According to DFT-r2SCAN, Sc2MnPt9 (space group I4/mmm) (I4/mmm order with 67% unlike pairs) (remark: not the ground state) has a theoretical energy gap of 0.0 eV.
According to revTPSS, LiAgCrO4 (space group I-4) (+2.4% uniaxial strain along [001]) has a theoretical energy gap of 1.5 eV.
At the DFT-HSE06 level, BaWAs3 (space group C2/m) shows a theoretical energy gap of 0.0 eV.
According to DFT-PBEsol, Pb2SeTe6Zn5 (space group R3m, #160) has a theoretical energy gap of 0.0 eV.
At the SCAN0 level, ordered In0.75Ga0.25N (space group R-3m, #166) (under an applied pressure of 2.5 GPa) shows a theoretical energy gap of 2.5 eV.
According to DFT-PBEsol, Al2CuIr2MnZr2 (space group Fmm2, #42) has a theoretical energy gap of 0.0 eV.
At the DFT-r2SCAN level, Ta2W5 (space group C2/m, #12) shows a theoretical energy gap of 0.0 eV.
At the r²SCANh level, ordered Sr1.5Ca1.5As2N (space group P-62m, #189) shows a theoretical energy gap of 0.9 eV.
According to DFT-HSE06, Ag3La4Pd (space group Pmm2, #25) ((001) biaxial strain, ε = +0.75%) has a theoretical energy gap of 0.0 eV.
At the r²SCAN+SOC level, BaCdGa2Zn (space group Imm2, #44) (lattice fixed to that of BaZnInGa2) shows a theoretical energy gap of 0.0 eV.
At the r²SCAN0 level, K3Mg2F7 (space group I4/mmm) (-1% biaxial strain in the (001) plane) shows a theoretical energy gap of 10.4 eV.
At the M08-SO level, MgSe3Sr2 (space group Immm, #71) shows a theoretical energy gap of 4.7 eV.
According to evGW0@r²SCAN, MoSSe3Te2W2 (space group P1, #1) (ordered Cm structure with 17% unlike-atom pairs) has a theoretical energy gap of 1.4 eV.
According to DFT (LDA), CrMn8Ti6V (space group I4/mmm, #139) has a theoretical energy gap of 0.0 eV.
At the DD-RSH-CAM level, Cl4Sb4Se3Te (space group P3m1, #156) ((0001) biaxial strain, ε = -0.8%) (remark: doubtful: the k-points may have missed a band edge, or a crossing of bands) shows a theoretical energy gap of 1.8 eV.
According to DFT-HSE06, HgPt2Sn4 (space group R-3m, #166) has a theoretical energy gap of 0.0 eV.